First-principles data

rev-vdW-DF2 predicts that CO2* → CO* + O* on Al/Ir-terminated IrAl(110) (remark: not checked against measurements) has a ΔE_r (each adsorbed species calculated separately) of -1.29 eV.
HSE06-D3(BJ)//r2SCAN+rVV10 gives the reaction O-H* + Si(nPr)(OMe)3 → O-Si(nPr)(OMe)2* + MeOH (Si(nPr)(OMe)3 = trimethoxy(propyl)silane) on amorphous WO3 with an OH density of 4.1 nm⁻², as a model of native W oxide (slab cell with a surface area of 1.46 nm²) (remark: not checked against measurements; one patch of a glass that a learned potential made) an adsorbed-product state energy with respect to the isolated reactants of -1.58 eV, a reaction energy to the fully separated products, referenced to the separated reactants of -0.82 eV, an overall energy change from isolated reactants to isolated products (with annealing of the surface) of -0.99 eV and a desorption energy of the gaseous by-product of 0.76 eV.
r2SCAN+rVV10//rev-vdW-DF2 gives CH3CHCH* → CH3CCH* + H* on Al/Ni-terminated NiAl(110) (remark: not checked against measurements) a ΔE_r (each adsorbed species calculated separately) of -0.42 eV.
r2SCAN+rVV10//rev-vdW-DF2 gives the reaction CH3NH2* → CH3NH* + H* on Mo/N-terminated β-Mo2N(001) (remark: not checked against measurements) a ΔE_r (each adsorbed species calculated separately) of -0.22 eV.